Computed values

* HfZrSi2O8 (I-4m2): PBEsol orientationally averaged effective hole mass (harmonic average) 2.381 m_0
* LaScO3 (P3m1): PBE orientationally averaged effective hole mass (harmonic average) 1.929 m_0